Computed values

formula  symmetry  method  magnetization M [μ_B/atom]
LiBTe2  I-42d  r2SCAN+rVV10  0.00
TiTa$_{3}$C$_{4}$  #221  DFT (r2SCAN)  0.00
Ba$_{2}$Si$_{5}$N$_{8}$  #31  DFT (r2SCAN)  0.00
Cs3Ag2  C2/m  DFT-PBEsol  0.00